Calculations on Sr₆Sb₃P in P2₁/c, monoclinic with r2SCAN+rVV10 yield a calculated lowest direct bandgap including spin-orbit interaction of 1.17 eV.

Calculations on RaSrCe₂O₆ in P2₁/m, monoclinic with r2SCAN yield a calculated lowest direct bandgap including spin-orbit interaction of 2.23 eV.

With r2SCAN+rVV10, we obtain for Tl₂ICl in R3m, rhombohedral a calculated lowest direct bandgap including spin-orbit interaction of 2.21 eV.

With r2SCAN, we obtain for Sr3CaTa2O9 in P21/c a calculated lowest direct bandgap including spin-orbit interaction of 4.22 eV.

Calculations on MgPtSc2O6 in R-3 with r2SCAN yield a calculated lowest direct bandgap including spin-orbit interaction of 2.66 eV.

With r2SCAN+rVV10, we obtain for CdCN₃H₆I₃ in Cc, monoclinic a calculated lowest direct bandgap including spin-orbit interaction of 3.00 eV.

Calculations on Rb2PbCe2S6 in C2/m with r2SCAN+rVV10 yield a calculated lowest direct bandgap including spin-orbit interaction of 0.97 eV.

With r2SCAN+rVV10, we obtain for LiPa₂Br₁₁ in Ibam, orthorhombic a calculated lowest direct bandgap including spin-orbit interaction of 1.80 eV.

With r2SCAN+rVV10, we obtain for Rb₃Na₃CdI₈ in R3̄m, rhombohedral a calculated lowest direct bandgap including spin-orbit interaction of 2.71 eV.

With r2SCAN+rVV10, we obtain for Cs₄US₅ in I4, tetragonal a calculated lowest direct bandgap including spin-orbit interaction of 1.01 eV.

With r2SCAN, we obtain for Rb₂Bi(ClO₄)₅ in P1̄, triclinic a calculated lowest direct bandgap including spin-orbit interaction of 3.80 eV.

Calculations on AgBi₂CuO₂Se₂ in P4̄m2, tetragonal with r2SCAN yield a calculated lowest direct bandgap including spin-orbit interaction of 0.47 eV.

With r2SCAN+rVV10, we obtain for Ga₂SnI₆ in R3, rhombohedral a calculated lowest direct bandgap including spin-orbit interaction of 2.10 eV.

With r2SCAN+rVV10, we obtain for CuInI₂Br₂ in P1, triclinic a calculated lowest direct bandgap including spin-orbit interaction of 1.44 eV.

With r2SCAN+rVV10, we obtain for KGePo₃ in P1̄, triclinic a calculated lowest direct bandgap including spin-orbit interaction of 0.39 eV.

With r2SCAN+rVV10, we obtain for NaH₂SeI in Pmma, orthorhombic a calculated lowest direct bandgap including spin-orbit interaction of 3.85 eV.